Simulation summary

Cs2NiAs2 (Cmcm) | hybrid DFT (HSE06) | theoretical direct gap Eg^dir: 1.76 eV | theoretical Eg (with SOC): 1.54 eV